Q: What does r2SCAN on PBEsol geometries give for random substitution of aluminum by silver in Al<sub>3</sub>Sc (space group Pm-3m) (12.0 defects per 100 lattice sites, i.e. 16% of the Al sublattice)?
A: The approximate relative contribution of scandium to the PDOS at E<sub>F</sub> is 65 %, the approximate relative contribution of aluminum to the PDOS at E<sub>F</sub> is 22 % and the approximate relative contribution of silver to the PDOS at E<sub>F</sub> is 14 %.